At the PBEsol level, cubic BiNSc3 (space group Pm-3m) shows a density of electronic states g(E) within roughly 0.2 eV on either side of the Fermi level of 0.816 states/eV per atom, a Hill-averaged shear modulus GH of 52.97 GPa, a modulus of elasticity (Hill average) of 136.7 GPa, an elastic stiffness coefficient c11 of 178.7 GPa, an elastic stiffness coefficient c12 of 73.53 GPa and an elastic stiffness coefficient c44 of 53.23 GPa.
At the HSE06 level, tetragonal AuBa2Bi3Pd4 (space group P-4m2) shows a density of electronic states g(E) within roughly 0.2 eV on either side of the Fermi level of 0.394 states/eV per atom.
According to PBEsol, cubic CoGeNiSc (space group F-43m) (at p = 15 GPa) has a density of electronic states g(E) within roughly 0.2 eV on either side of the Fermi level of 0.813 states/eV per atom and an average Fermi velocity of 2.982 10⁵ m/s.
At the BEEF-vdW level, CaLaPd2As2 (space group P-3m1) (-0.75% biaxial strain in the (0001) plane) shows a density of electronic states g(E) within roughly 0.2 eV on either side of the Fermi level of 0.254 states/eV per atom.
According to HSE06, tetragonal Al5Cu2Ta (space group I4/mmm) (at p = 6 GPa) has a density of electronic states g(E) within roughly 0.2 eV on either side of the Fermi level of 0.260 states/eV per atom, a Hill-averaged shear modulus GH of 78.76 GPa, a modulus of elasticity (Hill average) of 201.0 GPa, an elastic stiffness coefficient c11 of 242.4 GPa, an elastic stiffness coefficient c12 of 100.5 GPa and an elastic stiffness coefficient c13 of 125.7 GPa.
According to r2SCAN, Y3Au2Cd3 (space group P-62m) (remark: doubtful) has a density of electronic states g(E) within roughly 0.2 eV on either side of the Fermi level of 0.799 states/eV per atom.
According to PBEsol, orthorhombic AsCoSc2 (space group Amm2) (biaxial ε∥ = -2.4%, (010) plane) has a density of electronic states g(E) within roughly 0.2 eV on either side of the Fermi level of 0.792 states/eV per atom, an average Fermi velocity of 2.338 10⁵ m/s, a strain energy of 11.22 meV per atom and an average of the two in-plane principal stresses (tension taken as positive) of -4.376 GPa.
At the r2SCAN level, orthorhombic AlBi4In4P (space group Imm2) (lattice fixed to that of In4AlPSb4) shows a density of electronic states g(E) within roughly 0.2 eV on either side of the Fermi level of 0.048 states/eV per atom.
At the WC level, orthorhombic ordered Hf0.5Ti0.5MoSi2 (space group Pmm2) shows a density of electronic states g(E) within roughly 0.2 eV on either side of the Fermi level of 0.464 states/eV per atom.
At the PBEsol level, SnNiIn2 (space group P3m1) shows a density of electronic states g(E) within roughly 0.2 eV on either side of the Fermi level of 0.508 states/eV per atom.
At the HSEsol level, rhombohedral ordered Ba0.5Sr0.5Cd (space group R3m) (lattice fixed to that of BaSrZn2) shows a density of electronic states g(E) within roughly 0.2 eV on either side of the Fermi level of 0.867 states/eV per atom and an average Fermi velocity of 3.422 10⁵ m/s.
According to LAK, tetragonal Ga2Ge2NY2 (space group I4/mmm) has a density of electronic states g(E) within roughly 0.2 eV on either side of the Fermi level of 0.331 states/eV per atom.
According to MS-PBEl, TaMo2S4 (space group C2/m) (on the lattice of VMo2S4) has a density of electronic states g(E) within roughly 0.2 eV on either side of the Fermi level of 0.464 states/eV per atom.
According to r2SCAN, monoclinic C3La2Mo2 (space group C2/m) (lattice fixed to that of Y2Mo2C3) has a density of electronic states g(E) within roughly 0.2 eV on either side of the Fermi level of 0.407 states/eV per atom.
According to SCAN, TaNbVN3 (space group P3m1) has a density of electronic states g(E) within roughly 0.2 eV on either side of the Fermi level of 0.089 states/eV per atom.
At the r2SCAN level, Nb2Ta5 (space group R-3m) (on the lattice of Nb2W5) shows a density of electronic states g(E) within roughly 0.2 eV on either side of the Fermi level of 1.171 states/eV per atom.
At the HSE06 level, FeIr4Cd3 (space group P4/mmm) shows a density of electronic states g(E) within roughly 0.2 eV on either side of the Fermi level of 0.367 states/eV per atom, a spin polarization P close to the Fermi level of -11.32 %, a Hill-averaged shear modulus GH of 73.16 GPa, a modulus of elasticity (Hill average) of 194.9 GPa, an elastic stiffness coefficient c11 of 321.5 GPa and an elastic stiffness coefficient c12 of 94.64 GPa.
According to r2SCAN, V2FeNi3 (space group P4/mmm) (on the lattice of Mn2FeNi3) has a density of electronic states g(E) within roughly 0.2 eV on either side of the Fermi level of 0.647 states/eV per atom, a spin polarization P close to the Fermi level of 1.35 % and a largest single-site spin moment (m_max) of 2.750 Bohr magnetons.
At the MS1 level, trigonal BIn3N2P2 (space group P3m1) (biaxial ε∥ = -2.4%, (0001) plane) shows a density of electronic states g(E) within roughly 0.2 eV on either side of the Fermi level of 0.112 states/eV per atom, a strain energy of 12.82 meV per atom and an average of the two in-plane principal stresses (tension taken as positive) of -4.683 GPa.
According to HSE06, monoclinic Ni6SnSr2 (space group C2/m) ([100] axis strained by +1%, remaining dimensions unchanged) has a density of electronic states g(E) within roughly 0.2 eV on either side of the Fermi level of 0.299 states/eV per atom, a strain energy of 0.620 meV per atom and a longitudinal stress in uniaxial tension (+) or compression (−) of 1.113 GPa.
At the HISS+SOC level, tetragonal La2Ni4P3 (space group I-4m2) shows a density of electronic states g(E) within roughly 0.2 eV on either side of the Fermi level of 0.200 states/eV per atom.
At the LDA level, orthorhombic Hf4IrZn3 (space group Pmmm) shows a density of electronic states g(E) within roughly 0.2 eV on either side of the Fermi level of 0.528 states/eV per atom.
According to PBEsol, PdAu2AgIn2 (space group R3m) has a density of electronic states g(E) within roughly 0.2 eV on either side of the Fermi level of 0.393 states/eV per atom.
At the HSE06 level, tetragonal AgAl3Ga3Sr (space group P4mm) (-1.5% biaxial strain in (100), no Poisson relaxation) shows a density of electronic states g(E) within roughly 0.2 eV on either side of the Fermi level of 0.237 states/eV per atom, a strain energy of 4.559 meV per atom and an average of the two in-plane principal stresses (tension taken as positive) of -2.473 GPa.